| formula | system | functional | density of states within about 0.4 eV of the Fermi level [states/eV per atom] |
|---|---|---|---|
| cubic Laves phase TiCr$_{2}$ | Be-for-Cr substitution, 1 in 16 | HSE06 | 0.540 |
| 4Hc-TaSe$_{2}$ | W-for-Ta substitution (site 1 of 2), 1 in 12 | rMS-RPBEl | 0.629 |